1. Mg₂OSc₆ (space group No. 225), ε_biax = -3.6% in the (001) plane, all other strains zero: r²SCAN mean distance to the nearest neighbour 2.393 Å, shortest distance from Mg to its first shell of neighbours 3.101 Å, longest distance from Mg to its first shell of neighbours 3.159 Å